{"formula": "PtPd3P", "sg": "C2/m", "case": "-1% biaxial strain in the (001) plane", "xc": "mBEEF", "density of states within about 0.2 eV of the Fermi energy [states/eV per atom]": 0.395, "total energy per atom referenced to zero strain [meV per atom]": 3.471, "mean in-plane stress (negative in compression) [GPa]": -3.813}
{"formula": "InS", "sg": "Fm-3m, no. 225", "case": "pressure: 1.5 GPa", "xc": "MS-PBEl", "density of states within about 0.2 eV of the Fermi energy [states/eV per atom]": 0.474, "avg. Fermi velocity v_F [10⁵ m/s]": 7.942, "enthalpy difference with respect to the I4/mmm structure [meV per atom]": 111.5}
{"formula": "Nb2NiAs", "sg": "P21/m, no. 11", "xc": "SG4", "density of states within about 0.2 eV of the Fermi energy [states/eV per atom]": 0.628}
{"formula": "Mn3Ir", "sg": "Pm-3m, no. 221", "xc": "HSE", "density of states within about 0.2 eV of the Fermi energy [states/eV per atom]": 0.302, "spin polarization P close to the Fermi level [%]": -38.86, "highest spin magnetic moment among all atomic sites [μB]": 4.211, "experimental value": "ordered moment = 2.6 μB (L12 (AuCu3 type), for Mn)"}
{"formula": "δ′-Ti2N", "sg": "I41/amd", "case": "+2.25% biaxial strain in the (110) plane, other dimensions held", "xc": "v2-sregTM", "density of states within about 0.2 eV of the Fermi energy [states/eV per atom]": 0.434}
{"formula": "FeNiZn4Cd2", "sg": "P4/mmm, no. 123", "xc": "GGA-PBEsol", "density of states within about 0.2 eV of the Fermi energy [states/eV per atom]": 0.503, "spin polarization P close to the Fermi level [%]": -33.13, "highest spin magnetic moment among all atomic sites [μB]": 2.229}
{"formula": "Mg4In3Ga", "sg": "P4/mmm, no. 123", "xc": "HSE12s", "density of states within about 0.2 eV of the Fermi energy [states/eV per atom]": 0.345}
{"formula": "TiTaSTe3", "sg": "P3m1", "case": "on the lattice of ZrTaSTe3", "xc": "DFT-LDA", "density of states within about 0.2 eV of the Fermi energy [states/eV per atom]": 0.720}
{"formula": "PdAgZnGa", "sg": "F-43m, no. 216", "xc": "optB88-vdW", "density of states within about 0.2 eV of the Fermi energy [states/eV per atom]": 0.357, "avg. Fermi velocity v_F [10⁵ m/s]": 9.376}
{"formula": "Na2FeRuO6", "sg": "R-3, no. 148", "xc": "r²SCAN", "remark": "doubtful", "density of states within about 0.2 eV of the Fermi energy [states/eV per atom]": 0.409, "spin polarization P close to the Fermi level [%]": -36.10, "highest spin magnetic moment among all atomic sites [μB]": 2.893}
{"formula": "Mo2Co3Al", "sg": "P4/mmm, no. 123", "xc": "DFT-LDA", "density of states within about 0.2 eV of the Fermi energy [states/eV per atom]": 0.550}
{"formula": "TaNbAu8", "sg": "P4/m, no. 83", "xc": "HSEsol", "density of states within about 0.2 eV of the Fermi energy [states/eV per atom]": 0.574}
{"formula": "PtNb2Se6", "sg": "C2/m, no. 12", "case": "pressure: 2 GPa", "xc": "r2SCAN+rVV10", "density of states within about 0.2 eV of the Fermi energy [states/eV per atom]": 0.177}
{"formula": "HfV2In", "sg": "P4/mmm, no. 123", "case": "fixed HfZr2In cell", "xc": "OFR2", "density of states within about 0.2 eV of the Fermi energy [states/eV per atom]": 1.078, "spin polarization P close to the Fermi level [%]": -38.40, "highest spin magnetic moment among all atomic sites [μB]": 1.900}
{"formula": "InCoS2", "sg": "R-3m, no. 166", "case": "fixed AuCoS2 cell", "xc": "mBEEF", "density of states within about 0.2 eV of the Fermi energy [states/eV per atom]": 0.218, "avg. Fermi velocity v_F [10⁵ m/s]": 4.857}
{"formula": "TaNiGa", "sg": "P-62m, no. 189", "xc": "GGA-PBEsol", "density of states within about 0.2 eV of the Fermi energy [states/eV per atom]": 0.473}
{"formula": "Sc5Co4Pd", "sg": "P4/mmm", "case": "-2% biaxial strain in the (001) plane", "xc": "GGA-PBEsol", "density of states within about 0.2 eV of the Fermi energy [states/eV per atom]": 0.415, "mean in-plane stress (negative in compression) [GPa]": -4.610}
{"formula": "Sc4PdCu2Ga", "sg": "R-3m, no. 166", "case": "biaxially strained by +1% in the (11-20) plane", "xc": "DFT-LDA", "density of states within about 0.2 eV of the Fermi energy [states/eV per atom]": 0.777}
{"formula": "MoIrCuAl5", "sg": "P3m1, no. 156", "xc": "TM", "density of states within about 0.2 eV of the Fermi energy [states/eV per atom]": 0.577}
{"formula": "Ca2Ni4AgSb3", "sg": "P-4m2, no. 115", "case": "fixed Ca2Pd4AgSb3 cell", "xc": "GGA-PBEsol", "remark": "doubtful", "density of states within about 0.2 eV of the Fermi energy [states/eV per atom]": 0.646}
{"formula": "Ba2PtNiO6", "sg": "R-3m, no. 166", "case": "fixed Sr2PtNiO6 cell", "xc": "OFR2", "remark": "doubtful: the run may have ended in a false, metastable or unconverged electronic or spin state", "density of states within about 0.2 eV of the Fermi energy [states/eV per atom]": 0.883, "spin polarization P close to the Fermi level [%]": -18.42, "highest spin magnetic moment among all atomic sites [μB]": 0.321}
{"formula": "CdCu2ZnO4", "sg": "Pmmm", "xc": "DFT-LDA", "density of states within about 0.2 eV of the Fermi energy [states/eV per atom]": 0.368}
{"formula": "Au6BBi2", "sg": "Fm-3m, no. 225", "case": "fixed Pd6BBi2 cell", "xc": "TM", "density of states within about 0.2 eV of the Fermi energy [states/eV per atom]": 0.331}
{"formula": "layered LiNiO2", "sg": "R-3m, no. 166", "case": "pressure: 8 GPa", "xc": "TPSS", "density of states within about 0.2 eV of the Fermi energy [states/eV per atom]": 0.570, "avg. Fermi velocity v_F [10⁵ m/s]": 1.757, "spin polarization P close to the Fermi level [%]": 100, "highest spin magnetic moment among all atomic sites [μB]": 0.809}
{"formula": "Li2CaAg2P2", "sg": "R-3m", "xc": "TPSS", "density of states within about 0.2 eV of the Fermi energy [states/eV per atom]": 0.110}
{"formula": "CoCr2Se4", "sg": "C2/m", "xc": "OFR2", "density of states within about 0.2 eV of the Fermi energy [states/eV per atom]": 0.315, "spin polarization P close to the Fermi level [%]": 89.65, "highest spin magnetic moment among all atomic sites [μB]": 3.014}
{"formula": "Tl2TaCl2Br4", "sg": "C2/m, no. 12", "xc": "N12", "remark": "doubtful: a missing or small moment may come from starting with too little spin, or none", "density of states within about 0.2 eV of the Fermi energy [states/eV per atom]": 1.009}
{"formula": "LiO", "sg": "P63/mmc, no. 194", "case": "input structure: wurtzite (B4)", "xc": "PBEsol+D3(BJ)", "density of states within about 0.2 eV of the Fermi energy [states/eV per atom]": 1.157}
{"formula": "T′-La2CuO4", "sg": "I4/mmm", "case": "+0.8% biaxial strain in the (100) plane", "xc": "MS0", "density of states within about 0.2 eV of the Fermi energy [states/eV per atom]": 0.103}
{"formula": "VNi", "sg": "P4/mmm, no. 123", "case": "uniaxially strained by +1% along [001]", "xc": "r²SCAN", "density of states within about 0.2 eV of the Fermi energy [states/eV per atom]": 0.857, "avg. Fermi velocity v_F [10⁵ m/s]": 3.789, "total energy per atom referenced to zero strain [meV per atom]": 0.931, "uniaxial stress σ (positive in tension) [GPa]": 2.825}
{"formula": "Sc4P3S", "sg": "Cmmm, no. 65", "xc": "HSE", "density of states within about 0.2 eV of the Fermi energy [states/eV per atom]": 0.177}
{"formula": "MgCo4Zn3", "sg": "P4/mmm", "xc": "HSE", "density of states within about 0.2 eV of the Fermi energy [states/eV per atom]": 0.240, "spin polarization P close to the Fermi level [%]": 13.37, "highest spin magnetic moment among all atomic sites [μB]": 1.926}